Simulation summary

compound; case; functional; remark; BDE at 0 K [eV]
the gas-phase dissociation Rh(chd) → Rh + chd; chd: 1,3-cyclohexadiene; B2GP-PLYP-D3(BJ)//ωB97X-D3(BJ); "not checked against measurements; a ground state's spin is unsure; an atom's spin-orbit lowering may be too small"; 2.15